{"compound": "YAlO3", "space_group": "I4/mcm", "method": "LDA", "hole effective mass mh* harmonically averaged over directions [mₑ]": 0.974}